Simulation summary

Sc2HfN3 in P-3m1, trigonal
functional: phonons alone in PBEsol, at 300 K, with spin-orbit coupling
phonon-limited electrical resistivity at room temperature including spin-orbit coupling: 12.19 uOhm cm
electron mean free path λ at room temperature (with SOC): 12.4 nm